{"compound": "LiBrO4·3H2O", "space_group": "P63mc, No. 186", "method": "r²SCAN+rVV10", "density of states effective mass for electrons [m_e]": 0.90, "Nc at 300 K [cm⁻³]": 2.1e+19, "spacing of the two lowest CBs [eV]": 0.80, "effective mass of holes [m_e]": 4.1, "hole DOS mass mdh [m_e]": 10, "Nv at 300 K [cm⁻³]": 8.2e+20}